DFT results

Ni8Bi8SI (P4) by r2SCAN -> bare Drude plasma energy 2.40 eV, minimum unscreened plasma energy over polarizations 1.51 eV, ħω of the lowest plasmon 15.31 eV, solar absorptivity of the opaque material 54 %, visible transmittance T_vis at a film thickness of 10 nm 28 %, hyperbolic window width 0.00 eV
tetragonal Mg-Pt compound MgPt4 (I4/m) by r2SCAN -> bare Drude plasma energy 3.36 eV, minimum unscreened plasma energy over polarizations 3.28 eV, −ε_1/ε_2 at 633 nm 0.16, solar absorptivity of the opaque material 35 %, visible transmittance T_vis at a film thickness of 10 nm 13 %, hyperbolic window width 0.00 eV